DFT results

Q: What does DFT (r2SCAN) give for orthorhombic PbPd<sub>2</sub>TiO<sub>5</sub> (No. 65)?
A: The density is 7.73 g/cm³ and the cohesive energy is 4.92 eV/atom.

Q: What does r²SCAN+rVV10 give for orthorhombic Sn<sub>3</sub>O<sub>5</sub>Te (No. 29)?
A: The density is 6.33 g/cm³, the energy above competing phases is 57 meV/atom, the cohesive energy is 4.62 eV/atom and the states at Fermi level is 0.00 per eV per atom.

Q: What does r²SCAN+rVV10 give for hexagonal Te<sub>2</sub>SO<sub>3</sub> (No. 187)?
A: The density is 3.64 g/cm³, the energy above competing phases is 439 meV/atom, the cohesive energy is 3.24 eV/atom and the states at Fermi level is 0.53 per eV per atom.

Task: estimate the DFT (r2SCAN) result for orthorhombic Ge<sub>2</sub>C (No. 65).
Answer: density 4.37 g/cm³, energy above competing phases 344 meV/atom, cohesive energy 4.78 eV/atom and states at Fermi level 0.19 per eV per atom

Task: estimate the DFT (r2SCAN) result for orthorhombic Mo<sub>3</sub>N<sub>4</sub> (No. 60).
Answer: density 7.64 g/cm³, cohesive energy 5.64 eV/atom and states at Fermi level 0.051 per eV per atom

Q: What does DFT (r2SCAN) give for rhombohedral HfTi<sub>2</sub>N<sub>4</sub> (No. 166)?
A: The density is 6.63 g/cm³, the energy above competing phases is 50 meV/atom and the cohesive energy is 6.69 eV/atom.

Task: estimate the DFT (r2SCAN) result for monoclinic YCu<sub>2</sub>Si (No. 11).
Answer: density 6.03 g/cm³, energy above competing phases 40 meV/atom, cohesive energy 4.66 eV/atom and states at Fermi level 0.49 per eV per atom

Task: estimate the r²SCAN+rVV10 result for YBi2SbTe6 (P21/m).
Answer: density 7.09 g/cm³, energy above competing phases 72 meV/atom and cohesive energy 3.24 eV/atom

Q: What does DFT (r2SCAN) give for monoclinic Cd<sub>2</sub>BeO<sub>3</sub> (No. 4)?
A: The density is 6.99 g/cm³, the energy above competing phases is 51 meV/atom and the cohesive energy is 4.19 eV/atom.

Task: estimate the DFT (r2SCAN) result for hexagonal Ba<sub>2</sub>PdMoTe<sub>4</sub> (No. 176).
Answer: density 5.82 g/cm³, energy above competing phases 179 meV/atom, cohesive energy 3.91 eV/atom and states at Fermi level 0.30 per eV per atom

Task: estimate the DFT (r2SCAN) result for Co16Ni8Au3 (P-3m1).
Answer: density 10.63 g/cm³, energy above competing phases 81 meV/atom, cohesive energy 4.50 eV/atom and states at Fermi level 0.89 per eV per atom

Q: What does DFT (r2SCAN) give for ScMgCCl (P63mc)?
A: The density is 2.89 g/cm³, the energy above competing phases is 20 meV/atom and the cohesive energy is 4.79 eV/atom.